First-principles data

Within PBEsol, SO2 (space group P41212) is found to have an electron effective mass of 5.77 electron masses.
Within r2SCAN, HfO6Sr2Ti (space group I4/m) is found to have a volume of 12.8 Å³ per atom.
Lu3Sc5S (space group P-62m) was studied in revPBE, where its density of states within about 0.2 eV of the Fermi level equals 1.212 states/eV per atom.
Within PBEsol, Nb5N6 (space group P63/mcm) (+2% biaxial strain in the (11-20) plane, other dimensions held) is found to have a calculated band gap of 0.00 eV.
Within PBEsol, HgMn4Pb (space group P-6m2) (+1.2% biaxial strain in the (10-10) plane) is found to have a volume of 16.5 Å³ per atom.
Within PBEsol, O5SnW (space group Pm) is found to have a volume of 13.6 Å³ per atom.
Within PBEsol, Mg2OsH6 (space group Fm-3m) (-1.5% biaxial strain in the (111) plane) is found to have a lowest optical phonon at the zone centre (negative if imaginary) of 177.2 cm⁻¹, a mean electronic relative permittivity of 5.248, a long-wavelength refractive index (mean over directions) of 2.291 and a birefringence (extraordinary less ordinary index) of 0.007.
Within PBEsol, As5Ga6P (space group P3m1) is found to have an electron effective mass of 0.07 electron masses.
A 2D sheet of S2Ti was studied in HSEsol, where its ionization energy equals 6.23 eV.
Within MACE-MPA-0 (machine-learned potential), PtCo3Ge2Si2 (space group Amm2) is found to have a lowest optical phonon at the zone centre (negative if imaginary) of 78.53 cm⁻¹.
MgO2Zn (space group Cm) was studied in PET-MAD-S 1.6 (machine-learned potential), where its volume equals 11.8 Å³ per atom.
Within r2SCAN, CaO6SrTi2 (space group Cmmm) is found to have a calculated band gap of 2.30 eV.
Within LDA, Ga4SSe2Te (space group Cm) (+2.4% biaxial strain in the (001) plane, other dimensions held) is found to have an energy relative to the unstrained cell of 7.530 meV/atom and a mean in-plane stress, positive in tension of 2.317 GPa.
Within PBEsol, BaH2 (space group P4_2/mnm) is found to have a formation energy of -0.34 eV per atom. In the lab, BaH2 (Pnma) shows a formation enthalpy of -171.1 kJ/mol (298 K).
Ag4Br5Na (space group C2/m) (+2.4% biaxial strain in the (001) plane) was studied in WC (remark: doubtful: it relaxed to a cell whose proportions differ from the given one's by over 8%), where its volume equals 23.4 Å³ per atom.
GeO8Sn3 (space group Pmm2) was studied in PBEsol, where its density equals 6.682 g/cm³, its mean distance to the nearest neighbour equals 1.982 Å, its lattice constant a equals 6.633 Å, its lattice constant b equals 6.648 Å and its lattice constant c equals 6.275 Å.